Simulation summary

Formula, Space group, Functional, Result
SrAu4Sn, F-43m, PBEsol, G_VRH 26.79 GPa; E_Hill 73.90 GPa; elastic modulus C11 126.2 GPa; elastic modulus C12 89.91 GPa; elastic modulus C44 34.79 GPa; ν (Hill average) 0.379
Ti3MnS6, R-3, PBEsol+DMFT, largest screened d-shell local moment in the paramagnetic phase 3.342 μB; largest instantaneous d-electron local moment 3.555 μB